Simulation summary

F at the (10-12)[1-210] symmetric tilt grain boundary in hcp Ru (on Ru sites, solute coverage 2.92 atoms/nm²) was studied in r2SCAN, where its nearest-neighbor F-Ru distance (shortest) equals 2.09 Å, its Bader-analysis charge state of the fluorine solute (negative = electrons gained) equals -0.69 e and its expansion normal to the boundary relative to the clean boundary equals -0.08 Å.